Calculated properties

1. Ag2Bi3In4Ni2Sb (C2): BEEF-vdW DOS near EF (about ±0.4 eV) 0.519 states/eV per atom
2. Al3As5In2 (I-4m2), external pressure of 4 GPa: LDA+SOC calculated band gap 0.92 eV
3. Al4W3 (I4/mmm): GGA-PBEsol volume 15.2 Å^3/atom
4. Ni5PdV2 (I4/mmm): r2SCAN meta-GGA net spin moment 0.28 μB per atom
5. GaIn4P5 (Imm2): optB88-vdW mh* (harmonic average over directions) 0.141 m_e
6. Lu6S12Te (R-3): PET-OMat-S (machine-learned potential) bulk elastic modulus 68 GPa
7. La2Zr3Zn2 (R3m): r2SCAN+SOC DOS near EF (about ±0.2 eV) 0.728 states/eV per atom
8. GeHg2Te4 (I-42m): rev-vdW-DF2 bulk elastic modulus 25 GPa
9. Fe4GeSi3Y2 (Amm2), ε_biax = +2.4% in the (001) plane, all other strains zero: r2SCAN meta-GGA DOS near EF (about ±0.2 eV) 0.724 states/eV per atom, energy relative to the unstrained structure 18.64 meV per atom, average in-plane normal stress (+ tensile, − compressive) 7.941 GPa
10. Cl4I2Tl2Zr (C2/m): r2SCAN meta-GGA mh* (harmonic average over directions) 0.806 m_e, highest Γ-point phonon frequency of the simulation cell 305.5 1/cm
11. MgSn2 (P-62m): GGA-PBEsol (remark: doubtful) DOS near EF (about ±0.2 eV) 0.467 states/eV per atom
12. Au2Pt3Rh3Zn4 (I4/mmm), uniaxial [001] strain of -0.8%: GGA-PBEsol lowest ω_opt(Γ) (< 0 if imaginary) 72.52 1/cm
13. AlHf2 (P-62m), fixed Ti2Al cell: HSE06 hybrid DFT calculated band gap 0.00 eV
14. Ba3C4La (I4/mmm): r2SCAN meta-GGA volume 23.4 Å^3/atom
15. As4Ga3In2P (R3m): r2SCAN meta-GGA (remark: without LO-TO splitting) highest optical phonon frequency at Γ 358 1/cm
16. IrRbS2 (R-3m): LDA+SOC electron effective mass 0.37 m_e